Calculated properties

| formula | space group | system | method | remark | result |
|---|---|---|---|---|---|
| stannite Cu₂HgGeS₄ | - | P replacing Ge (P_{Ge}), 1-in-4 replacement | LDA | doubtful: it includes the strain energy of another functional's geometry | substitution energy E_sub 1.5 eV |
| CaPS3 | R-3 | sheet, 4 layers | HSE06+D3 | - | calculated bandgap 3.9 eV |
| Ir4Ni5 | I4/mmm | neutral Ni vacancy (next to 8 Ir and 4 Ni), 27-atom cell, Ni-rich | AM05 | doubtful: it includes the strain energy of another functional's geometry | E_form 1.6 eV |
| tetragonal TiAg₅ | P4/mmm | - | SevenNet-0 (machine-learned potential) | - | VRH shear modulus G 16.79 GPa; VRH Young's modulus 47.60 GPa; second-order elastic constant C11 111.5 GPa; second-order elastic constant C12 81.63 GPa; second-order elastic constant C13 89.71 GPa; second-order elastic constant C33 121.0 GPa |
| tetragonal Sn₃Si₅Ge₈ | I4̄ | Ga replacing Si (Ga_{Si}) (site 2 of 3), 1-in-10 replacement | r²SCAN+rVV10 | - | calculated width of the largest electronic gap close to EF 0.458 eV; calculated energy gap between occupied and unoccupied states 0.000 eV |
| cubic RhPtGe (110) | F4̄3m | film 8.1 angstroms in thickness | GGA-PBEsol | - | work function φ 5.0 eV |
| tetragonal FeCu₈ (100) | I4/mmm | film 7.6 angstroms in thickness | PBEsol+DMFT | not the ground state | maximum long-time d-shell magnetic moment in the paramagnetic phase 2.517 μ_B; maximum equal-time d-shell moment 2.679 μ_B |
| CeIrGe3 | I4mm | (100) surface, 8.7 Å film | PET-OMat-S (machine-learned potential) | - | surface formation energy 0.9 J/m2 |
| orthorhombic AgCu₉ | Cmmm | - | SevenNet-0 (machine-learned potential) | - | lowest zone-centre optic mode frequency (negative when imaginary) 82.69 cm-1 |
| orthorhombic Au₅Cu | Cmmm | - | GGA-PBEsol | - | formation energy per atom 0.0 eV/atom |
| monoclinic Au₃GaSn (010) | P2₁/m | film 8.4 angstroms in thickness | HSE12s+SOC | - | calculated bandgap 0.0 eV |
| orthorhombic La₂Pd₃ZnGe₄ | C222 | In replacing Ge (In_{Ge}) (site 2 of 3), 1-in-12 replacement | optB88-vdW | doubtful: it includes the strain energy of another functional's geometry | substitution energy E_sub 0.2 eV |
| Ba3Au4 | R-3 | Pt substituting for Au (site 1 of 3), 1 in 16 | vdW-DF3-opt1 | doubtful: it includes the strain energy of another functional's geometry | substitution energy E_sub -0.1 eV |
| orthorhombic W₂MoGe₃Si₃ | Fmm2 | Zn replacing Si (Zn_{Si}) (next to 1 Ge, 4 Mo, 4 Si and 1 W), 1-in-12 replacement | PET-MAD-S 1.6 (machine-learned potential) | - | substitution energy E_sub 1.0 eV |
| rhombohedral Pt₃NiO₈ | R3̄m | - | HISS | - | calculated bandgap 2.4 eV |
| MgY2Sc | P4mm | neutral Mg-on-Sc antisite, 32-atom cell, from the pure elements | HSE | doubtful: it includes the strain energy of another functional's geometry | E_form 0.0 eV |
| AgCuHgSiSe4 | I-4 | Bi substituting for Hg, 1 in 4 | BEEF-vdW | doubtful: it includes the strain energy of another functional's geometry | substitution energy E_sub 0.2 eV |
| tetragonal HfTiMoCu | P4mm | - | MACE-MPA-0 (machine-learned potential) | - | VRH shear modulus G 50.68 GPa; VRH Young's modulus 134.2 GPa; second-order elastic constant C11 224.1 GPa; second-order elastic constant C12 95.51 GPa; second-order elastic constant C13 90.20 GPa; second-order elastic constant C33 160.9 GPa |
| Nb2MoCu | P4/mmm | - | HSE | - | N(E) within ~0.4 eV of EF 0.613 states/eV per atom |
| tetragonal Ca₅Pd₄Ag (101) | P4/mmm | film 3.4 angstroms in thickness | HISS | doubtful | N(E) within ~0.2 eV of EF 0.500 states/eV per atom |
| orthorhombic InCu₃O₂ | Ibam | neutral Cu on the In site (Cu_{In}), 36-atom host supercell | r²SCAN | - | N(E) within ~0.4 eV of EF 0.126 states/eV per atom |
| Zr2Si | I4/mmm | (100) surface, 5.8 Å film | r²SCAN | - | average nearest-neighbor distance 2.770 Å; height difference between the highest and lowest nuclei in the film 4.633 Å; minimum atomic pair distance r_min 2.680 Å |
| hexagonal SrNi₂Zn₃ | P6/mmm | - | HSE | - | calculated bandgap 0.0 eV |
| tetragonal NaHgPS₄ (100) | I4̄ | film 12.7 angstroms in thickness | r²SCAN | doubtful: the cells may differ in a second way, such as a distortion that only some of them made, so their differences needn't come from the stated change | conduction band minimum below the vacuum level 3.3 eV |